Computed values

## gaseous RhI3, name: rhodium triiodide
ωB97M-V//ωB97X-D3(BJ) results
remark: a ground state's spin is unsure
change in the cation's energy on relaxing from the neutral's geometry (the cation is rearranged): -0.23 eV
change in the anion's energy on relaxing from the neutral's geometry: -0.99 eV

## tetragonal TiSrO3 (No. 140), F at the O position, charge +1, on the O site with 2 Ti at 1.96 Å and 4 Sr at 2.67 to 2.85 Å
r2SCAN results
Bader charge of Ti (mean over 2 atoms 2.1 Å from the defect's centre): 2.27 e
Bader charge of Sr (mean over 2 atoms 2.7 Å from the defect's centre): 1.64 e
Bader charge of O (mean over 8 atoms 2.7 Å from the defect's centre): -1.31 e
Bader charge of Sr (mean over 2 atoms 2.9 Å from the defect's centre): 1.63 e
Bader charge of O (one atom 3.7 Å from the defect's centre): -1.30 e
Bader charge of O (mean over 2 atoms 3.9 Å from the defect's centre): -1.26 e